r2SCAN meta-GGA gives As diffusion in bulk fcc Cu (remark: this method missed its lab check) an E_a (diffusion, incl. any defect formation) of 1.64 eV.